cubic TaCu$_{3}$Po$_{4}$ [P$\bar{4}$3m] / r2SCAN shifted to the HSE06 gap + spin-orbit coupling / n(0) 3.25 / electronic contribution to the dielectric constant 10.6 / real part of the complex refractive index at 589 nm 4.51 / threshold energy for direct absorption of 1 per micrometer 1.65 eV / calculated energy difference ΔE (absorption onset minus band gap) 0.57 eV / threshold energy for direct absorption of 10 per micrometer 2.04 eV
C12H24MgO2 [P-1] / r2SCAN+rVV10 shifted to the HSE06 gap / n(0) 1.62 / electronic contribution to the dielectric constant 2.64 / real part of the complex refractive index at 589 nm 1.64 / long-wavelength refractive-index anisotropy 0.037 / birefringence at a wavelength of 589 nm 0.041 / V$_{d}$ 48
trigonal RbMgUCl$_{6}$ (rubidium magnesium uranium chloride) [P$\bar{3}$1c] / r2SCAN+U shifted to the HSE06 gap / n(0) 1.65 / electronic contribution to the dielectric constant 2.72 / real part of the complex refractive index at 589 nm 1.68 / long-wavelength refractive-index anisotropy 0.029 / birefringence at a wavelength of 589 nm 0.035 / V$_{d}$ 22
monoclinic InNpI$_{6}$ (indium neptunium iodide) [C2] / r2SCAN+rVV10 shifted to the HSE06 gap / n(0) 2.17 / electronic contribution to the dielectric constant 4.73 / real part of the complex refractive index at 589 nm 2.51 / long-wavelength refractive-index anisotropy 0.104 / birefringence at a wavelength of 589 nm 0.480 / threshold energy for direct absorption of 1 per micrometer 2.09 eV